manganese copper nitride (Mn<sub>3</sub>CuN) (P-4m2, no. 115); r2SCAN meta-GGA; density of states within about 0.4 eV of the Fermi level 0.500 states/eV per atom; largest spin moment on one atom 3.486 μB; vs experiment: Mn3CuN (tetragonal, P4/mmm): ordered moment 2.85 μB (for Mn, Mn I and II sites, approximate)
ReMnPt<sub>4</sub>Ga<sub>2</sub> (R-3m, no. 166); PET-OMat-S (machine-learned potential); elastic constant C11 235.9 GPa; elastic constant C12 188.2 GPa; elastic constant C13 136.8 GPa; elastic constant C33 195.1 GPa; elastic constant C44 8.67 GPa
PbGeO2 (Cmc21); DFT (PBE); density 7.413 g/cm³; mean distance to the nearest neighbour 1.990 Å; lattice constant a 4.957 Å; lattice constant b 5.133 Å; lattice constant c 10.98 Å; mean distance from the Pb site to its 5 nearest neighbours 2.560 Å
ordered ZnS<sub>0.5</sub>Se<sub>0.5</sub> (P3m1, no. 156); DFT-LDA; lowest optical phonon at the zone centre (negative if imaginary) 59.48 cm⁻¹; mean electronic relative permittivity 6.655; long-wavelength refractive index (mean over directions) 2.580
GeSiSb2 (R3m); rev-vdW-DF2; formation energy 0.27 eV per atom
CuPt-ordered Ga<sub>0.5</sub>Al<sub>0.5</sub>As, -3% uniaxial deformation along [0001]; DFT (PBEsol); mean transverse strain 0.668 %
GaAlInP3 (Cm); DFT (PBEsol); volume 21.9 Å³ per atom
K<sub>2</sub>MgGeO<sub>4</sub> (F-43m, no. 216); DFT (PBE); volume 18.7 Å³ per atom